amorphous SiO2 with 4.1 OH per 100 Å² of surface, reaction O-H* + Ru(EtCp)2 → O-Ru(EtCp)* + EtCpH (Ru(EtCp)2 = bis(ethylcyclopentadienyl)ruthenium) at a full inhibitor layer of (dimethylamino)dimethyl(3,3,3-trifluoropropyl)silane (bound by SiMe2(C2H4CF3)(NMe2) + H* → SiC5H10F3* + C2H7N; 2.1 per nm²), less one molecule per cell,, cell footprint 1.45 nm² by rev-vdW-DF2//r2SCAN+rVV10 (remark: not checked against measurements; one patch of a glass that a learned potential made; the slab has a lower form) -> adsorbed-product state energy with respect to the isolated reactants 0.39 eV, reaction energy from the separated reactants to the separated products 1.77 eV
clean molybdenum (110) surface, reaction MoF6 → MoF4* + F* + F* at a full inhibitor layer of bis(dimethylamino)dimethylsilane (bound by SiMe2(NMe2)2 → SiC6H17N2* + ½ H2; 2.0 per nm²), 1.54 nm² slab cell, gas phase at 10 Pa by transition-state theory on r2SCAN+rVV10 (remark: not checked against measurements; an upper limit; the adsorbed precursor is ionized, so this holds only at about one per cell; the inhibitors move aside, over an unknown barrier; with estimated vibrations) -> common logarithm of the net per-site reaction rate in s⁻¹ at 250 °C, competition from other reactions ignored 4.2, common logarithm of the net per-site reaction rate in s⁻¹ at 400 °C, competition from other reactions ignored 4.1, common logarithm of the net per-site reaction rate in s⁻¹ at 550 °C, competition from other reactions ignored 4.1
clean tungsten (110) surface, reaction Hf(NMe2)4 → C8H23HfN4* + H* (by C-H scission; Hf(NMe2)4 = tetrakis(dimethylamido)hafnium) at a full inhibitor layer of pentanenitrile (bound by BuCN → C5H8N* + ½ H2; 2.7 per nm²), less one molecule per cell,, 1.48 nm² slab cell, gas phase at 10 Pa by transition-state theory on rev-vdW-DF2//r2SCAN+rVV10 (remark: not checked against measurements; an unconfirmed saddle; other bonds change too; with estimated vibrations) -> log10(k_rev/s⁻¹) at 250 °C 0.3
bare Rh(111), reaction Ru(EtCp)2 → C14H17Ru* + H* (by C-H scission; Ru(EtCp)2 = bis(ethylcyclopentadienyl)ruthenium) at a full inhibitor layer of aniline (bound by aniline → C6H6N* + ½ H2; 3.0 per nm²), 0.99 nm² cell, gas at 10 Pa by transition-state theory on optB88-vdW//r2SCAN+rVV10 (remark: not checked against measurements; assumes that the H is carried off; crowded by its periodic images; its electronic state is in doubt; r2SCAN+rVV10's magnetism here may be an artefact; with estimated vibrations) -> common logarithm of the net per-site reaction rate in s⁻¹ at 150 °C, competition from other reactions ignored -7.3, common logarithm of the net per-site reaction rate in s⁻¹ at 250 °C, competition from other reactions ignored -4.8, common logarithm of the net per-site reaction rate in s⁻¹ at 350 °C, competition from other reactions ignored -4.2
HfO2 (amorphous, bare surface), reaction Ru(PhEt)(Et-chd) → Ru(PhEt)* + Et-chd (Ru(PhEt)(Et-chd) = (1-ethyl-1,4-cyclohexadiene)(ethylbenzene)ruthenium), cell footprint 1.19 nm² by rev-vdW-DF2//r2SCAN+rVV10 (remark: not checked against measurements; one patch of a glass that a learned potential made) -> adsorbed-product state energy with respect to the isolated reactants -1.00 eV, reaction energy from the separated reactants to the separated products -0.24 eV
clean (100)-oriented TiN surface, reaction GaMe3 → C3H8Ga* + H* (by C-H scission, on the surface's metal atoms; GaMe3 = trimethylgallium) at a full inhibitor layer of aniline (bound by aniline → C6H6N* + ½ H2; 4.5 per nm²), 1.78 nm² slab cell, gas phase at 10 Pa by transition-state theory on r2SCAN+rVV10 (remark: not checked against measurements; from a constrained structure, not a true saddle; with estimated vibrations) -> k_B T² d ln k/dT for the reaction from the adsorbed state at 250 °C 1.78 eV, log10(ν / s⁻¹) of the reaction out of the adsorbed state at 250 °C 10.0, log10 of the forward rate constant from the adsorbed state (s⁻¹) at 250 °C -7.1, log10 of the probability of reaction per gas-surface collision at 250 °C -19.6
clean ruthenium (0001) surface, bis(N,N'-diisopropylacetamidinato)cobalt adsorbed, cell footprint 1.57 nm² by r2SCAN+rVV10 (remark: the adsorbed molecule has a nearly broken bond) -> closest Co···Ru contact, Co of the molecule to Ru of the surface 2.50 angstrom, closest N···Ru contact, N of the molecule to Ru of the surface 2.10 angstrom, closest C···Ru contact, C of the molecule to Ru of the surface 2.16 angstrom, Δd_max(Co–N)/d_0 upon adsorption 66 %, q_Bader of the adsorbed molecule -0.77 e
clean copper (111) surface, reaction Ru(EtCp)2 → Ru(EtCp)* + EtCp* (Ru(EtCp)2 = bis(ethylcyclopentadienyl)ruthenium) at a full inhibitor layer of butylsilane (bound by SiH3(nBu) → SiC4H11* + ½ H2; 6.1 per nm²), 1.48 nm² slab cell, gas phase at 10 Pa by transition-state theory on r2SCAN+rVV10 (remark: not checked against measurements; a surface atom is drawn up, over an unknown barrier; from a constrained structure, not a true saddle; its electronic state is in doubt; with estimated vibrations) -> log10(ν / s⁻¹) of the reaction out of the adsorbed state at 250 °C 13.9, log10 of the forward rate constant from the adsorbed state (s⁻¹) at 250 °C -38.6
amorphous Al2O3 with 7.2 OH per 100 Å² of surface, reaction O-[C3H9Si]* + MoO2(acac)2 → O-MoO(acac)2(O[C3H9Si])* (MoO2(acac)2 = bis(acetylacetonato)dioxomolybdenum) at a full inhibitor layer of (dimethylamino)trimethylsilane (bound by SiMe3(NMe2) + H* → SiC3H9* + C2H7N; 2.7 per nm²), less one molecule per cell,, cell footprint 1.11 nm² by optB88-vdW//r2SCAN+rVV10 (remark: not checked against measurements; one patch of a glass that a learned potential made; the slab has a lower form) -> adsorbed-product state energy with respect to the isolated reactants -1.40 eV
model of the native oxide film on cobalt, wurtzite CoO(0001) with bridging OH at a surface density of 5.7 nm⁻², reaction C6H11O* + H2 → C6H12O + H* at a full inhibitor layer of 3-hexyne (bound by hexyne + H* → C6H11*; 2.8 per nm²), 1.40 nm² slab cell, gas phase at 10 Pa by transition-state theory on r2SCAN+rVV10 (remark: this method missed its lab check on layers' densities and losses) -> log10 of the probability of reaction per gas-surface collision at 250 °C -14.6
bare TaN(100) (cubic, distorted), trimethoxy(propyl)silane adsorbed, 1.54 nm² slab cell, gas phase at 10 Pa by transition-state theory on r2SCAN+rVV10 (remark: not checked against measurements; a structure isn't fully relaxed; the ideal slab's distortion is peculiar to this cell) -> lg θ_eq for molecular adsorption at 250 °C, with no reactions considered 0.0
β-Si3N4(0001) with 6.0 OH and 6.0 NH per nm², carrying the product of O-H* + Mo(NtBu)2(NMe2)2 → O-Mo(NtBu)2(NMe2)* + HNMe2, reaction Mo(NtBu)2(NMe2)* + H2 → MoH(NtBu)(NHtBu)(NMe2)*, 1.50 nm² slab cell, gas phase at 10 Pa by transition-state theory on HSE06-D3(BJ)//r2SCAN+rVV10 (remark: not checked against measurements; a lower path may exist; the precursor's own reaction is doubtful; the slab has a lower form; with estimated vibrations) -> log10 of the forward rate constant from the adsorbed state (s⁻¹) at 250 °C -4.7
amorphous Ta2O5 with 4.7 OH per 100 Å² of surface, reaction MoCl5 → MoCl4* + Cl* at a full inhibitor layer of trimethoxy(propyl)silane (bound by Si(nPr)(OMe)3 + H* → SiC5H13O2* + CH4O; 1.6 per nm²), 1.27 nm² slab cell, gas phase at 10 Pa by transition-state theory on rev-vdW-DF2//r2SCAN+rVV10 (remark: not checked against measurements; from a constrained structure, not a true saddle; in the adsorbed product the ligand only bridges to the surface; no saddle was found; one patch of a glass that a learned potential made; the product can fall back, so it assumes a further step that takes 1 s; the slab has a lower form; with estimated vibrations) -> common logarithm of the net per-site reaction rate in s⁻¹ at 250 °C, competition from other reactions ignored -4.7, common logarithm of the net per-site reaction rate in s⁻¹ at 400 °C, competition from other reactions ignored -6.7, common logarithm of the net per-site reaction rate in s⁻¹ at 550 °C, competition from other reactions ignored -7.9